Simulation summary

Q: What does DD-PBE0 on HSE06 geometries give for substitutional gold complexed with substitutional carbon in diamond cubic silicon (charge 0, spin 1/2, about Cs symmetry, nucleus: Si with 4 Si at 2.35 to 2.38 Å, 7.63 Å from the atom with the most spin, mean of 2 alike)?
A: The ∫(ρ↑ − ρ↓) dV over the atom's Voronoi cell is 0.017 electrons.

Q: What does r2SCAN+rVV10 give for the reaction Si-O + HF → Si-F + H-O of one molecule with one Si-O bond in a-SiO<sub>2</sub> (at one 1.65 Å bond picked for a low product, with the attacked Si bonded to 4 O, and the leaving O to 2 Si at an angle of 157° to the bond, at the transition state) (remark: a learned potential made the glass)?
A: The imaginary frequency ν‡ with the rest of the glass network frozen is 356 cm⁻¹, the internuclear distance r between the attacked silicon and the leaving oxygen is 1.84 angstrom, the distance between the attacked Si and the F of the molecule is 1.99 angstrom, the interatomic distance between the reacting molecule's F and the migrating H is 1.09 angstrom and the r(leaving O···transferred H) is 1.28 angstrom.

Task: estimate the r2SCAN+rVV10 result for Al-doped 180° (100) domain wall (Al on the Zr site) in the polar orthorhombic Pca2_1 phase of ZrO<sub>2</sub> (with the tetragonal pattern reversed and the polar layers in register, charge -1, defect at (0, 0, 0) of the non-polar parent's cell, one defect per 51 Å² of wall).
Answer: smallest Al bond length, most stable domain-wall configuration 1.83 angstrom, Q<sub>B</sub>(Al), lowest-energy site at the wall 2.59 e, shortest Al bond length in the preferred domain 1.90 angstrom and Bader charge on Al in the energetically favoured domain 2.59 e

Task: estimate the r2SCAN with semicore states result for an In atom (bonded to 6 O at 2.10 to 2.38 Å) in In-Ga-Zn oxide (amorphous, 2:1:1 metal atomic ratio) (defect-free quenched configuration #4) (remark: such values missed their lab check, which had only other elements; a learned potential made the glass).
Answer: ¹¹⁵In NMR quadrupolar coupling parameter C_Q 235 MHz

Task: estimate the PBEsol on r2SCAN+rVV10 geometries result for a shorted Hf<sub>0.5</sub>Zr<sub>0.5</sub>O<sub>2</sub> FeCAP (Pca21 phase, (001) orientation) with NbN(110) on both sides (ordered alloy, 8 cation layers thick, NbN (NaCl structure) strained to the film's in-plane lattice, single-domain state, abrupt interfaces, polarization zero at cubic fluorite) (remark: the same calculation in HSE06 missed its lab check).
Answer: electron barrier height for polarization directed away from the interface 1.57 eV, electron SBH at the interface on the head side of the polarization vector 0.34 eV, hole SBH at the interface on the tail side of the polarization vector 2.46 eV and p-type Schottky barrier with polarisation pointing towards the interface 3.69 eV

Q: What does rev-vdW-DF2 give for the fragmentation of surface-bound Al(N(CH<sub>3</sub>)<sub>2</sub>)3Cl into Al(N(CH<sub>3</sub>)<sub>2</sub>)2Cl and N(CH<sub>3</sub>)<sub>2</sub> adsorbates on the (111) face of Al<sub>3</sub>Sc with a mixed aluminum–scandium top layer?
A: The TS Al···N distance (bond cleavage) is 2.58 angstrom, the absolute value of the transition-state imaginary frequency, frozen slab is 133 cm⁻¹, the net Bader charge of the adsorbate at the transition state is -1.27 e and the ΔZPE‡ (forward) is -0.08 eV.

Q: What does DFT (LDA) give for Pca2₁ ZrO<sub>2</sub> with 6.25% Te on the cation sites (σ = 0, Zr<sub>30</sub>Te<sub>2</sub>O<sub>64</sub> SQS (one configuration), lowest path found for P reversal of 32 f.u., no constraint on the path) (remark: not checked against measurements)?
A: The switching barrier E<sub>b</sub> is 49.7 meV per formula unit.

Q: What does optB88-vdW//r2SCAN+rVV10 give for MoO2Cl2 adsorbed on a full inhibitor layer of aniline (bound by aniline → C6H6N* + ½ H2; 2.0 per nm²), less one molecule per cell, on clean W(110) surface (1.48 nm² periodic slab model) (remark: not checked against measurements)?
A: The adsorption energy for molecular (undissociated) adsorption, negative if favourable is -4.53 eV.

Q: What does hybrid DFT (HSE06) give for Au_Mo in free-standing monolayer 2H-MoS<sub>2</sub> (remark: the spin is unsure; may be a broken-symmetry spin state; such sites, shapes and spins missed their lab check)?
A: The net spin magnetic moment (q = +1) is 0.0 μ_B and the net spin magnetic moment (q = -1) is 0.0 μ_B.

Task: estimate the RPBE on rescaled rev-vdW-DF2 geometries result for Ti in place of one Si atom 1.4 Å below the Si-terminated NiSi2(111) surface (remark: the same calculation in rev-vdW-DF2 missed its lab check on pure metals).
Answer: substitutional energy of Ti at the Si site (μ_Ti and μ_Si from the pure solids) -0.14 eV and segregation energy ΔE<sub>seg</sub> referenced to a like site 4.6 Å beneath the surface (negative values favour this site) 0.37 eV

Q: What does RPBE ΔSCF on r2SCAN+rVV10 geometries give for a surface Ru atom (bonded to H, 6 Al and 4 Ru, and to C and N of the adsorbate; 0.2 Å above the adsorbate-free surface's top heavy atom) beside reacted Ta(NMe2)5 (split into C8H24N4Ta (on Al and Ru), C2H5N (on Al and Ru) and H (on Ru)) on bare RuAl(110) (coverage 1.00 per nm²) (remark: its lab check passed, but had no case like this; its calibration, in a metal, may not carry over; other products may be lower)?
A: The Ru 3d5/2 core-electron binding energy (CEBE) from E<sub>F</sub> on a scale anchored to one measured line is 279.61 eV.

Q: What does r2SCAN+rVV10 give for an isolated slab with 12 metal-atom layers built from bulk P42/nmc ZrO<sub>2</sub> in the (001) orientation (pristine surface, indexed using lattice parameters 3.6, 3.6 and 5.2 Å) (remark: not checked against measurements)?
A: The ⟨q<sub>Bader</sub>⟩ of cations in cation layer 1 (surface layer = 1, average of both faces) is 2.60 e, the ⟨q<sub>Bader</sub>⟩ of cations in cation layer 2 (surface layer = 1, average of both faces) is 2.67 e, the ⟨q<sub>Bader</sub>⟩ of cations in cation layer 3 (surface layer = 1, average of both faces) is 2.68 e, the ⟨q<sub>Bader</sub>⟩ of cations in cation layer 4 (surface layer = 1, average of both faces) is 2.68 e, the ⟨q<sub>Bader</sub>⟩ of cations in cation layer 5 (surface layer = 1, average of both faces) is 2.68 e and the ⟨q<sub>Bader</sub>⟩ of cations in cation layer 6 (surface layer = 1, average of both faces) is 2.68 e.

Task: estimate the ωB97M-V/SMD//B3LYP-D4 result for the Si-Si bond-breaking attack of OH⁻(aq) on the SiH<sub>2</sub>(OH)-SiH<sub>3</sub> cluster model of silicon (3 additional explicit H₂O, etchant at 1 mol L⁻¹, associative reaction path) (remark: this method missed its lab check).
Answer: ΔE<sub>elec</sub> of the reactant complex vs. separated reactants -76.2 kJ/mol, TS1 electronic energy relative to the free reactants (Si-O bond forms) -31.6 kJ/mol, electronic energy of INT1 (adduct) relative to the isolated reactants -61.8 kJ/mol, electronic energy change from the separated reactants to the second transition state, in which the Si–Si bond is cleaved -51.9 kJ/mol, electronic energy of the second intermediate (bond cleaved, new group on the central atom) relative to the separated reactants -78.3 kJ/mol and electronic energy change from the separated reactants to transition state 3 (hydrogen transfer) -65.1 kJ/mol

Task: estimate the HSE06 on r2SCAN geometries result for a Ga atom (neighbours O at 1.85, 1.90 and 1.90 Å; nearest metal Zn at 2.89 Å; 1.77 Å from the defect) with the most spin in its sphere at an O vacancy (charge +1; the missing O was bonded to 2 Ga and 2 Zn; nearest metals Ga at 1.8 Å, Ga at 1.8 Å, Zn at 2.3 Å, Zn at 2.4 Å and Zn at 3.5 Å) in amorphous Ga-Zn oxide (Ga:Zn = 1:1) (remark: not checked against measurements; a learned potential made the glass; this method's Ga and In couplings were 30 to 70% too small in two measured radicals; the isotropic part lacks core polarization; this form is never the stable one in HSE06).
Answer: Fermi contact term of the ⁶⁹Ga nucleus 1993 MHz, ⁶⁹Ga principal HFCC (smallest in magnitude) 1930 MHz, gallium-69 principal hyperfine parameter A of intermediate magnitude 1933 MHz and ⁶⁹Ga hyperfine coupling A<sub>zz</sub> (largest-magnitude principal value) 2118 MHz

Q: What does PBE0-D3(BJ)//ωB97X-D3(BJ) give for the gas-phase electron-impact dissociative ionization e + FeI(CO)<sub>2</sub> → FeI(CO)⁺ + CO + 2e (remark: not checked against measurements)?
A: The thermochemical threshold E<sub>th</sub>(0 K) is 9.00 eV.

Q: What does RPBE//rev-vdW-DF2 give for the reaction Rh(C2H4)2(Cp)* + H* → Rh(C2H4)2* + CpH* on Rh(211) (remark: only an estimate, as no saddle converged)?
A: The E<sub>a</sub> relative to separately adsorbed reactants is 0.80 eV.